Computed values

Crystal & Space group & Case & Functional & Calculated band gap [eV] \\
\hline
Cd2Pb3SnS6 & P3m1 & on the lattice of Mg2Pb3SnS6 & N12-SX & 0.59 \\
Fe$_2$SrSe$_4$ & I4/m & biaxially strained by +1.6% in the (001) plane & HSE06 & 0.00 \\